Simulation summary

According to r2SCAN+rVV10, cesium aluminum telluride (CsAl$_3$Te$_5$) (P2$_1$/c) has a calculated Kane parameter E$_p$ for the transition across the lowest direct bandgap of 0.00 eV.
According to r2SCAN, gallium nitride (GaN$_3$) (P$\bar{4}$3m) has a calculated Kane parameter E$_p$ for the transition across the lowest direct bandgap of 1.68 eV.